Calculated properties

r2SCAN+U, with HSE06's ε∞ gives Mn2SiO4 [Pnma] an ω_max(Γ) with LO–TO splitting of 1027 cm-1 and a static birefringence of 0.289.
r2SCAN gives MgSc2S3 [I4/mmm] a formation energy of -1.94 eV/atom.
r2SCAN+U predicts that monoclinic Ni2Ge3O8 [C2/m, No. 12] (remark: without scattering by spins) has a BTE-calculated LTC along the a axis at 300 K using r2SCAN+U of 13.71 W/(m·K), a r2SCAN+U phonon thermal conductivity in the b direction at 300 K from the Boltzmann transport equation of 19.01 W/(m·K), a c-axis lattice thermal conductivity at 300 K from the Boltzmann transport equation with r2SCAN+U of 22.60 W/(m·K), a r2SCAN+U Boltzmann-transport lattice thermal conductivity κl along the highest-κ direction at 300 K of 22.99 W/(m·K) and a directionally averaged isotopically pure lattice thermal conductivity κ_lat at 300 K from the Boltzmann transport equation with r²SCAN+U of 18.94 W/(m·K).
r2SCAN+U gives rhombohedral Hg2NiTeO6 [R-3, No. 148] a volumetric mass density of 9.54 g cm⁻³.
r2SCAN gives La5Si2Te2 [Cmce] a bulk elastic modulus of 57 GPa.
r2SCAN gives CaSc2O4 [Pmmn] a formation energy of -3.62 eV/atom.
r2SCAN+U predicts that triclinic AgCrO4 [P-1, No. 2] has a formation energy of -1.14 eV/atom.
r2SCAN0 predicts that cubic Ba2ZnTeO6 [Fm-3m, No. 225] has a computed minimum direct band gap of 4.16 eV, a volumetric mass density of 7.05 g cm⁻³ and an energy above the convex hull of competing phases of -54 meV atom⁻¹.